RPBE//r2SCAN+rVV10 gives the etch step (*O)3SiF + HCl(g) + H2O(g) → (*O)2SiClF + *OH + H2O(g) (HCl breaking the Si-O back bond, with H2O as the proton's relay) on α-cristobalite SiO2(101) with 4.9 single silanols per nm² (1.63 nm² cell) (remark: r2SCAN+rVV10 missed its lab check on barriers; a lower adsorbed state, with the proton already passed, may exist) an energy barrier from the adsorbed reactants to the transition state of 1.92 eV.